polar Pca2₁ phase of HfO₂ with 9.38 cat.% Co and compensating vacancies on 4.69% of O sites, σ = 0, single SQS configuration, Hf₂₉Co₃O₆₁; r²SCAN+rVV10; effective coordination number of cobalt 5.2; mean bond length around Co 2.098 angstrom; effective coordination number of hafnium 6.5; mean bond length around Hf 2.119 angstrom; effective coordination number of oxygen 3.4; mean bond length around O 2.118 angstrom
P42/nmc tetragonal ZrO₂, Co on 9.38% of cation sites, compensating O vacancies on 4.69% of O sites, σ = 0, single SQS configuration, Zr₂₉Co₃O₆₁; r²SCAN+rVV10; effective coordination number of cobalt 5.3; mean bond length around Co 2.110 angstrom; effective coordination number of zirconium 6.7; mean bond length around Zr 2.150 angstrom; effective coordination number of oxygen 3.5; mean bond length around O 2.149 angstrom
Co-doped antipolar orthorhombic Pbca Hf₀.₅Zr₀.₅O₂ with 3.12% Co on the cation sites and 1.56% charge-compensating O vacancies on the O sites, σ = 0, single SQS configuration, Zr₁₆Hf₁₅CoO₆₃; r²SCAN+rVV10; effective coordination number of cobalt 5.9; mean bond length around Co 2.137 angstrom; effective coordination number of hafnium 6.7; mean bond length around Hf 2.127 angstrom; effective coordination number of zirconium 6.8; mean bond length around Zr 2.148 angstrom